Computed values

Crystal & Symmetry & measured & Theory & Static εr \\
\hline
ZnTiO3 & P21/c & ZnTiO3 (R-3): static permittivity = 19 (ceramic, at 10 GHz) & r2SCANh & 27.4 \\
SrBrF5 & P-1 & - & PBE0 & 6.4 \\
Ba3GeO & P63/m & - & HSEsol & 32.0 \\
Hf3ZrO8 & P-1 & - & r2SCAN & 21.5 \\
Rb3K3BaHfNb6O21 & P1 & - & r2SCAN & 39.7 \\
Li2Mg3Ge2Te6 & R-3m & - & r2SCAN+rVV10 & 92.2 \\
Ca2TeBr2 & R3m & - & HSE06+D3 & 6.8 \\
ZrSiO4 & I41/amd & static permittivity = 12 (zircon, ceramic, approximate value) & PBE0 & 12.0 \\